| crystal | symmetry | theory | calculated bandgap [eV] |
|---|---|---|---|
| GaIn2P2As | Cm, #8 | B3LYP | 1.4 |